Simulation summary

r²SCAN run on rhombohedral CsBrF6 [R-3] finished: mean on-site interatomic force constant (IFC) for Cs = 28 N/m, mean on-site interatomic force constant (IFC) for Br = 614 N/m, mean on-site interatomic force constant (IFC) for F = 91 N/m
r2SCAN+U run on orthorhombic MnTe2O5 [Pbcn] finished: mean on-site interatomic force constant (IFC) for Mn = 135 N/m, mean on-site interatomic force constant (IFC) for Te = 446 N/m, mean on-site interatomic force constant (IFC) for O = 192 N/m
r2SCAN+U run on nickelaustinite CaNi(AsO4)(OH) finished: mean on-site interatomic force constant (IFC) for Ca = 111 N/m, mean on-site interatomic force constant (IFC) for Ni = 231 N/m, mean on-site interatomic force constant (IFC) for H = 263 N/m, mean on-site interatomic force constant (IFC) for As = 767 N/m, mean on-site interatomic force constant (IFC) for O = 282 N/m
r²SCAN run on monoclinic La5Ta2O12 [C2/m] finished: mean on-site interatomic force constant (IFC) for La = 195 N/m, mean on-site interatomic force constant (IFC) for Ta = 421 N/m, mean on-site interatomic force constant (IFC) for O = 156 N/m
r²SCAN run on tetragonal MnGaGe [P4/nmm] finished: mean on-site interatomic force constant (IFC) for Mn = 111 N/m, mean on-site interatomic force constant (IFC) for Ga = 86 N/m, mean on-site interatomic force constant (IFC) for Ge = 113 N/m
r2SCAN+rVV10 run on xilingolite (Pb3Bi2S6) finished: mean on-site interatomic force constant (IFC) for Pb = 58 N/m, mean on-site interatomic force constant (IFC) for Bi = 94 N/m, mean on-site interatomic force constant (IFC) for S = 70 N/m
r²SCAN run on MgGa2TeO6 [C2/c] finished: mean on-site interatomic force constant (IFC) for Mg = 153 N/m, mean on-site interatomic force constant (IFC) for Ga = 360 N/m, mean on-site interatomic force constant (IFC) for Te = 363 N/m, mean on-site interatomic force constant (IFC) for O = 230 N/m
r2SCAN+rVV10 run on C10H8MnO6 [C2/c] finished: mean on-site interatomic force constant (IFC) for Mn = 156 N/m, mean on-site interatomic force constant (IFC) for H = 231 N/m, mean on-site interatomic force constant (IFC) for C = 797 N/m, mean on-site interatomic force constant (IFC) for O = 430 N/m
r²SCAN run on rhombohedral Rb2Pt(IO3)6 [R-3] finished: mean on-site interatomic force constant (IFC) for Rb = 41 N/m, mean on-site interatomic force constant (IFC) for Pt = 680 N/m, mean on-site interatomic force constant (IFC) for I = 563 N/m, mean on-site interatomic force constant (IFC) for O = 218 N/m
r²SCAN run on LiHF2 [R-3m] finished: mean on-site interatomic force constant (IFC) for Li = 59 N/m, mean on-site interatomic force constant (IFC) for H = 104 N/m, mean on-site interatomic force constant (IFC) for F = 149 N/m
r²SCAN run on CsCl-type RhIn [Pm-3m] finished: mean on-site interatomic force constant (IFC) for Rh = 113 N/m, mean on-site interatomic force constant (IFC) for In = 149 N/m
r²SCAN run on monoclinic Sr3CaSn4O12 [Pm] finished: mean on-site interatomic force constant (IFC) for Sr = 126 N/m, mean on-site interatomic force constant (IFC) for Ca = 97 N/m, mean on-site interatomic force constant (IFC) for Sn = 425 N/m, mean on-site interatomic force constant (IFC) for O = 185 N/m
r²SCAN run on Ba12Cl5F19 [P-62m] finished: mean on-site interatomic force constant (IFC) for Ba = 111 N/m, mean on-site interatomic force constant (IFC) for Cl = 40 N/m, mean on-site interatomic force constant (IFC) for F = 58 N/m
r2SCAN+rVV10 run on orthorhombic CsSr2Cl5 [Immm] finished: mean on-site interatomic force constant (IFC) for Cs = 21 N/m, mean on-site interatomic force constant (IFC) for Sr = 90 N/m, mean on-site interatomic force constant (IFC) for Cl = 50 N/m
r2SCAN+rVV10 run on AlSe [P63mc] finished: mean on-site interatomic force constant (IFC) for Al = 154 N/m, mean on-site interatomic force constant (IFC) for Se = 134 N/m
r2SCAN+U run on Sr2FeO3Cl [P4/nmm] finished: mean on-site interatomic force constant (IFC) for Sr = 113 N/m, mean on-site interatomic force constant (IFC) for Fe = 278 N/m, mean on-site interatomic force constant (IFC) for O = 151 N/m, mean on-site interatomic force constant (IFC) for Cl = 60 N/m